Computed values

Compound	Space group	System	Theory	Result
In5AsSb4	Imm2	(010) surface, 11.4 Å film	HSE06	ionisation energy 4.92 eV
Ba<sub>2</sub>GeO<sub>2</sub>S<sub>2</sub>(010)	P2<sub>1</sub>/m	15.3 Å film	HSE06	CBM depth below vacuum 2.03 eV
HfO<sub>2</sub>(100)	C2/m	7.7 Å film	LDA	ionisation energy 7.17 eV
Y3AgPd8Bi4	I4/mmm	-	PET-MAD-S 1.6 (machine-learned potential)	isotropic shear modulus μ (Hill approximation) 20.19 GPa; polycrystalline Young's modulus (Hill) 56.44 GPa; maximum zone-centre vibrational frequency of the computational cell 186.8 cm^-1; energy of mixing ΔE<sub>mix</sub> (reference states: YPd<sub>2</sub>Bi and AgPd<sub>2</sub>Bi, both in space group P4/mmm) 10.35 meV per atom; Poisson's ratio (Hill) 0.398; polycrystalline longitudinal elastic wave velocity v<sub>l</sub> 3.367 km s⁻¹